## polar orthorhombic (Pca21) Hf0.5Zr0.5O2 with Ca on 3.12% of the cation sites and compensating vacancies on 1.56% of the O sites, (001) film at +2% biaxial strain, one quasi-random Zr16Hf15CaO63 cell
r²SCAN+rVV10 results
cell volume per cation: 34.63 Å^3
mean polar shift of the anions from ideal fluorite positions: 0.254 angstrom
(σ_xx + σ_yy)/2 with z along the plane normal, tensile positive: 8.1 GPa

## polar Pca2₁ phase of ZrO₂ with 6.25 cat.% Lu and compensating vacancies on 1.56% of O sites, 0 GPa, one Zr₃₀Lu₂O₆₃ quasirandom supercell, spatially uniform +P to −P switching, tetragonal pathway
r²SCAN+rVV10 results
transition-state volume per cation: 34.11 Å^3
calculated E_g (at the transition state): 4.12 eV

## wurtzite AlN with Be on 8.33% of the cation sites and O on 8.33% of the anion sites, 0 GPa, one Al₄₄Be₄N₄₄O₄ quasirandom supercell, spatially uniform +P to −P switching through P6_3/mmc
r²SCAN+rVV10 results
transition-state volume per cation: 19.12 Å^3
ratio of lattice constants c/a at the transition state: 1.287
calculated E_g (at the transition state): 3.95 eV

## h-BN-like GaN with 16.7% B substitution on the cation sublattice, layers constrained to be planar, unstressed, disorder represented by a single Ga₄₀B₈N₄₈ quasirandom cell
r²SCAN+rVV10 results
cell volume per cation: 21.76 Å^3
axial ratio: 1.653

## zinc blende GaN with Ca on 4.17% of the cation sites and Nb on 2.08% of the cation sites, stress-free, one quasi-random Ga45Ca2NbN48 cell
r²SCAN+rVV10 results
cell volume per cation: 23.20 Å^3

## HfO₂ (Pca2₁), film orientation (101), biaxial strain -1%, switching mode uniform, path via Pbcm with O through the cation planes
r²SCAN+rVV10 results
transition-state volume per cation: 32.18 Å^3
calculated E_g (at the transition state): 4.95 eV

## wurtzite AlN co-doped with Zn (6.25% of cation sites) and Mo (2.08% of cation sites), 0 GPa, one Al₄₄Zn₃MoN₄₈ quasirandom supercell, spatially uniform +P to −P switching through P6_3/mmc
r²SCAN+rVV10 results
transition-state volume per cation: 19.86 Å^3
ratio of lattice constants c/a at the transition state: 1.297
calculated E_g (at the transition state): 0.75 eV

## charge-compensated Y/Sc co-doped polar orthorhombic HfO₂ (Pca2_1) with Y on 6.25% and Sc on 6.25% of cation sites and vacancies on 3.12% of O sites, mechanically free, single SQS configuration Hf₂₈Y₂Sc₂O₆₂, uniform polarization flip, spacer layers turn polar and polar layers turn into spacers
r²SCAN+rVV10 results
transition-state volume per cation: 33.35 Å^3
calculated E_g (at the transition state): 4.62 eV

## zinc blende GaN with La on 25% of the cation sites, stress-free, one quasi-random Ga36La12N48 cell
r²SCAN+rVV10 results
cell volume per cation: 26.69 Å^3

## layered hexagonal (held flat) GaN with La on 8.33% of the cation sites, clamped to the wurtzite phase's (0001) plane at 0% biaxial strain, one quasi-random Ga44La4N48 cell
r²SCAN+rVV10 results
cell volume per cation: 24.39 Å^3
axial ratio: 1.643
(σ_xx + σ_yy)/2 with z along the plane normal, tensile positive: -11.5 GPa

## charge-compensated Gd/Ce co-doped polar orthorhombic HfO₂ (Pca2_1) with Gd on 6.25% and Ce on 3.12% of cation sites and vacancies on 1.56% of O sites, 0 GPa, one Hf₂₉Gd₂CeO₆₃ quasirandom supercell, spatially uniform +P to −P switching, tetragonal pathway
r²SCAN+rVV10 results
remark: 4f levels left out
transition-state volume per cation: 33.73 Å^3
calculated E_g (at the transition state): 2.49 eV

## h-BN-like AlN with 33.3% Cr substitution on the cation sublattice, layers constrained to be planar, unstressed, disorder represented by a single Al₃₂Cr₁₆N₄₈ quasirandom cell
r²SCAN+rVV10 results
remark: an electronic state is unsure
cell volume per cation: 20.04 Å^3
axial ratio: 1.231
net spin magnetization per simulation cell (FM initial moments): 48 μB

## polar Pca2₁ phase of Hf₀.₅Zr₀.₅O₂ with 6.25 cat.% Sc and compensating vacancies on 1.56% of O sites, (001) layer under equibiaxial strain of +3%, one Hf₁₅Zr₁₅Sc₂O₆₃ special quasi-random cell, domain-wall-free switching with interchange of spacer and polar sublayers
r²SCAN+rVV10 results
transition-state volume per cation: 35.11 Å^3
calculated E_g (at the transition state): 3.94 eV

## Gd-doped wurtzite Ga₀.₇₅Sc₀.₂₅N with Gd on 2.08% of cation sites, stress-free, single Ga₃₅Sc₁₂GdN₄₈ special quasirandom structure, lowest-barrier path found without constraints for polarization reversal in 48 formula units
r²SCAN+rVV10 results
remark: 4f levels left out
transition-state volume per cation: 24.67 Å^3
ratio of lattice constants c/a at the transition state: 1.580
calculated E_g (at the transition state): 2.43 eV

## charge-compensated Gd/Si co-doped polar orthorhombic HfO₂ (Pca2_1) with Gd on 6.25% and Si on 3.12% of cation sites and vacancies on 1.56% of O sites, mechanically free, single SQS configuration Hf₂₉Gd₂SiO₆₃, uniform polarization flip, spacer layers turn polar and polar layers turn into spacers
r²SCAN+rVV10 results
remark: includes an atom's hop to another site; the band's highest image may be no saddle; another path to the same state is lower; 4f levels left out
transition-state volume per cation: 36.21 Å^3
calculated E_g (at the transition state): 4.74 eV

## ZrO₂ (Pca2₁), film orientation (111), biaxial strain ε = -1%
r²SCAN+rVV10 results
cell volume per cation: 33.50 Å^3
mean polar shift of the anions from ideal fluorite positions: 0.297 angstrom
(σ_xx + σ_yy)/2 with z along the plane normal, tensile positive: -4.0 GPa

## h-BN-like AlN with 16.7% Y substitution on the cation sublattice, layers constrained to be planar, ε_xx = ε_yy = -3% referred to the wurtzite phase's (0001) plane, one SQS realization, Al₄₀Y₈N₄₈
r²SCAN+rVV10 results
cell volume per cation: 23.51 Å^3
axial ratio: 1.776
(σ_xx + σ_yy)/2 with z along the plane normal, tensile positive: -14.7 GPa

## La-doped wurtzite AlN with La on 8.33% of cation sites, (0001) film, in-plane biaxial strain +3%, a single quasi-random Al₄₄La₄N₄₈ configuration, best (lowest) unconstrained path found for reversing P in 48 f.u.
r²SCAN+rVV10 results
transition-state volume per cation: 23.52 Å^3
ratio of lattice constants c/a at the transition state: 1.546
calculated E_g (at the transition state): 3.22 eV

## polar Pca2₁ phase of HfO₂ with 6.25 cat.% Y and 6.25 cat.% Nb, (001) thin film under +2% biaxial strain, one quasirandom Hf₂₈Y₂Nb₂O₆₄ supercell
r²SCAN+rVV10 results
cell volume per cation: 34.28 Å^3
mean polar shift of the anions from ideal fluorite positions: 0.260 angstrom
(σ_xx + σ_yy)/2 with z along the plane normal, tensile positive: 8.2 GPa

## Y-doped wurtzite Al₀.₆₇Sc₀.₃₃N with Y on 8.33% of cation sites, (0001) thin film under +1% biaxial strain, one quasirandom Al₂₈Sc₁₆Y₄N₄₈ supercell
r²SCAN+rVV10 results
cell volume per cation: 24.20 Å^3
axial ratio: 1.474
average internal parameter u: 0.4065
(σ_xx + σ_yy)/2 with z along the plane normal, tensile positive: 2.3 GPa

## antipolar orthorhombic Hf₀.₅Zr₀.₅O₂ (Pbca) with 6.25% of the cations replaced by La and 3.12% of the anions by F, unstressed, disorder represented by a single Hf₁₅Zr₁₅La₂O₆₂F₂ quasirandom cell
r²SCAN+rVV10 results
cell volume per cation: 34.08 Å^3

## polar orthorhombic (Pca21) Hf0.5Zr0.5O2 with Mn on 6.25% of the cation sites and compensating vacancies on 3.12% of the O sites, stress-free, one quasi-random Hf15Zr15Mn2O62 cell, uniform polarization reversal with the polar and spacer layers swapping roles
r²SCAN+rVV10 results
transition-state volume per cation: 33.63 Å^3
calculated E_g (at the transition state): 2.36 eV

## wurtzite GaN co-doped with Mg (33.3% of cation sites) and Nb (16.7% of cation sites), stress-free, single Ga₂₄Mg₁₆Nb₈N₄₈ special quasirandom structure, lowest-barrier path found without constraints for polarization reversal in 48 formula units
r²SCAN+rVV10 results
transition-state volume per cation: 24.89 Å^3
ratio of lattice constants c/a at the transition state: 1.587
calculated E_g (at the transition state): 1.70 eV

## HfO₂ in the tetragonal P42/nmc structure with Sc replacing 12.5% of the cations, charge-balanced by vacancies on 3.12% of the O sites, lattice-matched to the polar phase's (111) plane under 0% biaxial strain, own minimum-energy orientation, cation disorder from a single Hf₂₈Sc₄O₆₂ SQS
r²SCAN+rVV10 results
remark: the tetragonal cell is distorted, and is tetragonal only on average
cell volume per cation: 32.97 Å^3
(σ_xx + σ_yy)/2 with z along the plane normal, tensile positive: 1.3 GPa